{"compound": "hydroxylated rutile SnO2(110), with 4.7 terminal OH and 4.7 bridging OH per nm²", "system": "ordered monolayer of the silanetriol C6H8O3Si (O-H* + R-Si(OH)3 → O-Si(OH)2R* + H2O, R = phenyl), 4.66 × 10¹⁴ molecules/cm², 2 per cell", "method": "rev-vdW-DF2", "remark": "sensitive to the slab's thickness; the silanes aren't cross-linked; includes a rearrangement of the surface", "mean count of surface attachment bonds [per molecule]": 1, "mean Si_ads–O_surf bond length [Å]": 1.70}
{"compound": "barium-doped HfO2 in the polar Pca2_1 phase, Ba on 6.25% of cation sites with compensating V_O on 3.12% of O sites", "system": "(001) thin film under -2% biaxial strain, one quasirandom Hf30Ba2O62 supercell", "method": "r2SCAN+rVV10", "remark": "not checked against measurements", "mean static dielectric constant at fixed strain": 20.2, "static dielectric constant normal to the film at fixed strain": 22.7, "average high-frequency dielectric constant ε∞": 4.71, "static k value along the long a-axis at fixed strain": 18.1, "constant-strain static dielectric constant, b-axis component": 19.6, "low-frequency dielectric constant along [001], the polar axis, at constant strain": 22.7}
{"compound": "the aqueous cleavage of the Si-N bond of SiF3-NHSi(CH3)3 (a cluster model of SiCN) by acid hydrolysis with H3O⁺", "system": "3 further explicit waters, etchant at 1 mol/L, associative path", "method": "LC-ωPBE-D3(BJ)/SMD//B3LYP-D4", "remark": "this method missed its lab check; probably too high, as the hydronium must stay beside the bond", "complexation free energy at 25 °C (reactant complex minus separated reactants) [kJ/mol]": 35.0, "Gibbs free energy of the first intermediate (adduct) relative to the separated reactants at 25 °C [kJ/mol]": 53.6, "Gibbs free energy change from the separated reactants to the second intermediate, an adduct, at 25 °C [kJ/mol]": 0.9, "free energy of the third activated complex (H transfer) relative to the sum of the individual reactant free energies at 25 °C [kJ/mol]": 8.5, "ΔG(separated reactants → adduct IM3) at 25 °C [kJ/mol]": -8.0, "relative Gibbs free energy of transition state 4 at 25 °C (Si–N bond cleavage and H transfer, separated reactants = 0) [kJ/mol]": 41.5}
{"compound": "reaction Pt(acac)2(g) → Pt(s) + 3 C2H2(g) + 4 CO(g) + 4 H2(g)", "system": "acac: acetylacetonate", "method": "ωB97M(2) with measured sublimation enthalpies", "remark": "the same calculation in ωB97M-V missed its lab check", "enthalpy of reaction at 298 K [eV]": 9.26}
{"compound": "non-crystalline HfO2 layer over a non-crystalline InGa3Zn2O8 underlayer", "system": "In atom (bonded to 7 O at 2.14 to 2.50 Å; 3.0 Å from the defect's centre; 1.7 Å into the amorphous InGa3Zn2O8 from the interface) at a Ga vacancy with added 3 H (charge 0; 2.5 Å into the amorphous InGa3Zn2O8 from the interface) in a stack", "method": "PBEsol ΔSCF on HSE06 geometries", "remark": "atoms' shifts narrowly missed their lab check; one small model of the interface", "change in the same atom's In 3d binding energy on introducing the defect [eV]": 0.09, "initial-state contribution to the In 3d core-level shift relative to the same atom without the defect [eV]": 0.05, "final-state component of the In 3d CLS vs. the same atom in the defect-free cell [eV]": 0.04}
{"compound": "α-cristobalite SiO2(101) surface with 4.9 single silanol groups per nm²", "system": "C atom (in C10H26MoN3O; bonded to 3 H and C; one of 6 alike) of the adsorbed product of the step O-Mo(NtBu)2(NMe2)* + H2O → O-Mo(NtBu)(NHtBu)(NMe2)(OH)* (earlier: Mo(NtBu)2(NMe2)2 binds at O-H and loses NMe2 as HNMe2), adsorbed at a surface density of 0.61 × 10¹⁴ per cm²", "method": "PBEsol ΔSCF on r2SCAN+rVV10 geometries", "remark": "not checked against measurements; the product may have lower forms", "core-level C 1s binding-energy shift (relative to C bonded to 3 H and C in gaseous Mo(NtBu)2(NMe2)2) [eV]": 0.55}
{"compound": "adsorbate-free Ta(110) surface", "system": "ordered monolayer of the carboxylic acid C12H25NO2 (R-COOH → RCOO* + ½ H2, R = 11-aminoundecyl), 5.21 × 10¹⁴ molecules/cm², 2 per cell", "method": "r2SCAN+rVV10 on rev-vdW-DF2 geometries", "remark": "this kind of calculation missed its lab check; such changes were mostly too negative; a carboxylate has bent over, and binds through its carbon too", "work function difference (coated minus uncoated) [eV]": -1.72}
{"compound": "the reaction CHOH* → HCO* + H* on Al-terminated Ni2Al3(10-11)", "method": "optB88-vdW//rev-vdW-DF2", "remark": "not checked against measurements", "reaction energy for separately adsorbed reactants and products [eV]": -1.65}
{"compound": "isolated Pt atom adsorbed on the basal plane of single-layer 1T-PtS2", "method": "r2SCAN+rVV10", "remark": "this method missed its lab check on barriers", "minimum activation energy for surface diffusion by hopping [eV]": 0.177}
{"compound": "H on tetragonal MoSi2(112), Si-terminated and precovered with 6.5 CH3 fragments/nm²", "system": "slab area 1.24 × 10⁻¹⁴ cm² per cell", "method": "RPBE//rev-vdW-DF2", "remark": "the same calculation in rev-vdW-DF2 missed its lab check on clean surfaces; the surface itself rearranges; an adsorbed state may be short-lived; the layer has a lower arrangement that the search missed; may include a further rebuilding of the surface", "energy of formation from H2(g) [eV]": -0.24, "shift in adsorption energy vs. the clean surface (positive if weaker) [eV]": 0.23}
{"compound": "amorphous Ta2O5 with 4.7 OH per nm²", "system": "Cl atom (bonded to Hf; accepting an H bond from O; one of 3 alike) of intact adsorbed HfCl4, coverage 0.79 per nm²", "method": "PBEsol ΔSCF on r2SCAN+rVV10 geometries", "remark": "its lab check passed, but had no case like this; one small patch, and a learned potential made the glass; the surface is metastable, as it has a lower form", "binding energy Eb of the chlorine 2p3/2 level with respect to the vacuum level of the surface without adsorbates (calibrated to one measured line) [eV]": 203.09}
{"compound": "gas-phase conversion of SiF4 to SiF3NHC(CH3)3 via protonolysis by (CH3)3CNH2 with release of HF", "method": "transition-state theory with Eckart tunneling on PBE0-D3(BJ)//ωB97X-D3(BJ)", "remark": "the same calculation in ωB97M-V missed its lab check on rates", "log10 of the bimolecular rate constant in cm³/(molecule·s) at 100 °C (high-pressure limit)": -26.1, "log10 of the bimolecular rate constant in cm³/(molecule·s) at 200 °C (high-pressure limit)": -23.6, "log10 of the bimolecular rate constant in cm³/(molecule·s) at 300 °C (high-pressure limit)": -22.0, "log10 of the bimolecular rate constant in cm³/(molecule·s) at 400 °C (high-pressure limit)": -20.9}
{"compound": "β-Si3N4(0001) with 6.0 NH2/nm² and 6.0 NH/nm²", "system": "band of the antisymmetric N-C stretch of CH3 bonded to N (one mode per cell) at the reacting site after the step N-Hf(NH2)(NMe2)2* + NH3 → N-Hf(NH2)2(NMe2)* + HNMe2 (earlier: Hf(NMe2)4 binds at N-H and loses NMe2 as HNMe2, then NH3 replaces the grafted group's NMe2 with NH2, releasing HNMe2), computational cell 1.5 nm² in area", "method": "DFT-PBEsol", "remark": "not checked against measurements; another conformer than in r2SCAN+rVV10; the product may have lower forms; rough, from few k-points", "per-cell infrared absorption intensity summed over x and y in the surface plane [km/mol]": 50}
{"compound": "a-In–Ga–Zn–O with cation ratio In:Ga:Zn = 1:2:1", "system": "O atom (bonded to 1 In, 2 Ga and 1 Zn; to 2 Ga and 1 Zn without the defect; 3.82 Å from the defect) at interstitial H (charge -1; as a hydroxyl; nearest metals In at 2.6 Å, In at 2.6 Å, Ga at 2.7 Å, Ga at 2.8 Å and Ga at 3.0 Å)", "method": "HSE06 on r2SCAN geometries", "remark": "such values missed their lab check; a learned potential made the glass; metals trap two of the electrons, and in HSE06 such forms are almost never as stable as charge +1; includes a lasting rearrangement of the glass", "NQCC C_Q for ¹⁷O [MHz]": 3.00}
{"compound": "amorphous Ga2O3", "system": "O atom (bonded to 3 Ga; 3.65 Å from the defect) at an O vacancy holding two H (charge 0; as two H on metals; the missing O was bonded to 3 Ga; nearest metals Ga at 1.9 Å, Ga at 2.2 Å, Ga at 2.6 Å, Ga at 2.7 Å and Ga at 2.9 Å)", "method": "HSE06 on r2SCAN geometries", "remark": "such values missed their lab check; a learned potential made the glass", "NQCC C_Q for ¹⁷O [MHz]": 5.00}
{"compound": "amorphous H12Si108 (a-Si:H, 10 at.% H)", "system": "reaction Si-Si + HCl → Si-Cl + H-Si of one molecule with one Si-Si bond, for cleavage of one 2.33 Å bond selected for a low saddle-point energy, between the attacked Si (bonded to 4 Si) and the leaving Si (bonded to 4 Si, at 89°, 111° and 134° to the bond)", "method": "rev-vdW-DF2 on r2SCAN+rVV10 geometries", "remark": "barely checked against measurements; a learned potential made the glass; other bonds change too; probably about 0.2 eV too low, to judge by coupled cluster on molecules", "activation energy relative to the molecule's lowest-energy state next to the bond [eV]": 0.51}